α-cristobalite SiO2(101) with 4.9 single silanols per nm², etch step (*O)2(*S)SiF + HF(g) + HF(g) → (*O)(*S)SiF2 + *OH + HF(g) (HF breaking the Si-O back bond, with a second HF as the proton's relay; S in place of one of the site's O neighbours), 1.63 nm² cell by ωB97M-V//r2SCAN+rVV10 with a CCSD(T) cluster correction (remark: not checked against measurements; a better way to the gas may need less) -> E_des of the gaseous product 0.55 eV